## ScAl3 (scandium trialuminide) [No. 194]
DFT (r2SCAN) results
DOS at E_F: 0.42 per eV per atom

## MgAu2HF11 [No. 14]
r2SCAN+rVV10 results
average Bader charge of Mg: 1.81 e
average Bader charge of Au: 1.93 e
average Bader charge of H: 0.76 e
average Bader charge of F: -0.59 e